{"formula": "Si11 Sn1", "sg": "Cm", "xc": "PET-OMAD-S (machine-learned potential)", "shear modulus (Hill average) [GPa]": 43.87, "Young's modulus (Hill average) [GPa]": 111.6, "Poisson's ratio (Hill average)": 0.272, "Vickers hardness (empirical estimate) [GPa]": 6.624}